r²SCAN+rVV10//rev-vdW-DF2 run on reaction Ru(tmm)* + O* → Ru* + CH2C(CH2)CH2O* on Ru(0001), tmm: trimethylenemethane (remark: this method puts whole depositions too far uphill) finished: energy of reaction with all species adsorbed separately = 1.03 eV
rev-vdW-DF2//r²SCAN+rVV10 run on Mo(110) (clean surface), reaction CHO2* → H* + CO2 at a full inhibitor layer of HCOOH (bound by HCOOH → CHO2* + ½ H2; 7.2 per nm²), 1.54 nm² of surface per supercell (remark: r2SCAN+rVV10 missed its lab check on layers' densities and losses) finished: reaction energy ΔE, products in the adsorbed state = 0.73 eV, energy change of reaction, with the gaseous product released from the surface = 1.82 eV, E_des of the gaseous product = 1.09 eV
optB88-vdW//r²SCAN+rVV10 run on amorphous SiO2 with 4.1 OH per nm², reaction O-H* + SiH4 → O-SiH3* + H2, 1.45 nm² cell (remark: not checked against measurements; one patch of a glass that a learned potential made; the slab has a lower form) finished: adsorbed-product state energy with respect to the isolated reactants = -1.02 eV, reaction energy including product desorption, relative to the separated reactants = -0.98 eV, E_des of the gaseous product = 0.04 eV
optB88-vdW//rev-vdW-DF2 run on reaction RhH(CO)2* + H* → Rh(CO)2* + H2* on the Rh(111) surface (remark: this method puts whole depositions too far uphill) finished: energy of reaction with all species adsorbed separately = 0.42 eV
optB88-vdW//rev-vdW-DF2 run on reaction Al(CH3CH(CH2)CH3)2(CH3)* → Al(CH3CH(CH2)CH3)(CH3)* + CH3CH(CH2)CH3* on Al-terminated γ-TiAl(110) (remark: this method puts whole depositions too far uphill) finished: energy of reaction with all species adsorbed separately = -0.18 eV
rev-vdW-DF2//r²SCAN+rVV10 run on clean (100) surface of TiN, reaction Mo(PhEt)2 → C16H19Mo* + H* (by C-H scission, on the surface's metal atoms; Mo(PhEt)2 = bis(ethylbenzene)molybdenum) at a full inhibitor layer of 3-hexyne (bound by hexyne → C6H9* + ½ H2; 2.8 per nm²), less one molecule per cell,, 1.78 nm² of surface per supercell (remark: not checked against measurements; a spectator ligand has slipped on or left its metal; a structure isn't fully relaxed) finished: adsorbed-product state energy with respect to the isolated reactants = 0.58 eV